## F-exchanged Si(100)-(2×1):Cl (one Cl per dimer atom) with 6.8 Cl per nm² converted to F, removal of one surface atom as SiF4(g), 1.18 nm² cell
HSE06//r2SCAN+rVV10 results
remark: not checked against measurements; an upper bound
removal energy (at the easiest site found, with any ligands taken from the surface): 4.15 eV

## HfO2 (amorphous, initially bare) after HF adsorption to a surface coverage of 10.0 per square nanometer, removal of one surface atom as H2O(g), 1.20 nm² cell
HSE06//r2SCAN+rVV10 results
remark: not checked against measurements; a rebuilt layer, which a real surface needn't reach; an upper bound; one patch of a glass that a learned potential made
removal energy (at the easiest site found, with any ligands taken from the surface): 1.02 eV